First-principles data

When AlHMe2 adsorbed on amorphous SiO2 with 4.1 OH per nm² (coverage 0.69 per nm², reacted: split into AlC2H6 (on O) and H (on Si), 1 Al-H bond opened) is calculated with rev-vdW-DF2//r2SCAN+rVV10 (remark: the same calculation in r2SCAN+rVV10 missed its lab check; one small patch, and a learned potential made the glass; counts from the monomer, though the vapour can be largely dimers; the surface is metastable, as it has a lower form; other products may be lower), the energy of reactive adsorption from the gas phase, negative for exothermic adsorption is -1.99 eV.